Simulation summary

- TaAu₅ (C2/m, no. 12), 12 GPa: DFT-LDA density of states N(E) averaged over approximately EF ± 0.2 eV 0.426 states/eV per atom
- InFBrI (R3m, no. 160): HSE06+D3 V/N 25.3 Å3/atom